Computed values

## Si0.5Ge0.5(100)-(2×1), with one H on each dimer atom, then modified (added O: 6.5 per nm²), recoil ejection of O from the surface, kick along the outward normal to the O atom, which has 1 O-Ge and 1 O-Si bonds to the surface and lies 1.23 Å below the highest atom, 1.22 nm² cell at 0 K
r²SCAN results
d(O–Ge) for the bond to the surface before the kick: 1.82 Å
d(O–Si) for the bond to the surface before the kick: 1.61 Å
pre-recoil Bader charge Q$_{B}$ of the O that receives the kick: -1.44 e